Calculated properties

At the HSE06 level, orthorhombic potassium octahydridotriborate (KB3H8) (Cmcm) shows a theoretical width of the largest electronic gap close to EF of 7.010 eV and a theoretical HOMO-LUMO gap of 7.010 eV.
According to PBEsol+D3(BJ), an ultrathin sheet of hexagonal ordered In0.5Ga0.5S (P6_3mc) (1 monolayer) (remark: doubtful) has an E_vac − E_CBM of 4.61 eV.
At the BLYP level, a (100) thin film of CaRuCuSi2 (about 8 Å thick, with strontium in place of the outermost calcium) shows a density of states within about 0.2 eV of the Fermi energy of 0.584 states/eV per atom.
According to RS-DDH, Cs2LaBiSe4 (P2/m) has a theoretical width of the largest electronic gap close to EF of 2.546 eV and a theoretical HOMO-LUMO gap of 2.546 eV.
At the HSE06 level, the (001) surface of Pb2SO4F2 (C2/c) (12.3 Å film) shows a theoretical Eg (direct) of 5.269 eV.
At the r2SCAN level, triclinic V2AlGa2 (P1) (remark: doubtful) shows a mixing energy relative to V2Al3 and V2Ga3 in the C2/m structure of -10.63 meV atom⁻¹.
At the r2SCAN level, Pt substituting for Co in Ti2IrCo (R-3m) (1 in 8) shows a lattice parameter along the a axis of 4.333 Å, a c-axis length of 10.62 Å, an average distance from the dopant site to its 8 nearest neighbors of 2.712 Å and a relative change in volume per atom of 1.004 %.
At the r2SCAN level, a neutral Cu vacancy (14-fold site) in Cu3ZnAl2 (Imma) (24-atom cell) shows an average outward displacement of the defect's nearest neighbors of -0.044 Å and a largest host-atom relaxation distance of 0.138 Å.
At the PBEsol+DMFT level, the neutral N vacancy (VN) in tetragonal Mn7InN2 (P4/mmm) (supercell size: 40 atoms) shows a maximum dynamically screened moment of a d shell in the paramagnetic state of 3.856 μB and a largest instantaneous d-shell magnetic moment of 3.953 μB.
According to PBEsol+DMFT, hexagonal MnPdCo6 (P-6m2) has a theoretical energy band gap of 0.00 eV.
According to LDA, the (11-20) surface of InAsF6 (R-3) (15.2 Å film) has an E_vac − E_CBM of 4.43 eV.
According to HSE06, the (100) surface of Mg3ZnO4 (P4/nmm) (7.5 Å film) has a surface formation energy of 2.17 J m⁻².
According to r2SCAN, the (001) surface of La3IrPt (C2/m) (9.4 Å film) has a surface formation energy of 0.54 J m⁻².
According to r2SCAN, a Ga dopant on a Zn site (GaZn) (site 2 of 4) in monoclinic Hg2Zn2S3Te (Pm) (1-in-8 replacement) has a ΔE_sub of 0.92 eV.
At the HSEsol level, WFe2Al (P4/mmm) shows a theoretical energy band gap of 0.00 eV.
At the PBEsol level, orthorhombic platinum dibismuthide (PtBi2) (Pnnm) (remark: doubtful) shows a density of states within about 0.2 eV of the Fermi energy of 0.379 states/eV per atom.